Calculated properties

crystal	symmetry	case	theory	result
rhombohedral ScInN2	R-3m	(0001)-plane biaxial strain: +1.5%	PET-OMAD-S (machine-learned potential)	elastic strain energy 6.666 meV atom⁻¹; mean biaxial stress (tension positive) 5.865 GPa
c-hafnium(IV) nitride	-	+3% strain along the [110] axis, no transverse cell relaxation	PET-OMAD-S (machine-learned potential)	elastic strain energy 10.70 meV atom⁻¹; σ_uniaxial (tensile > 0) 9.835 GPa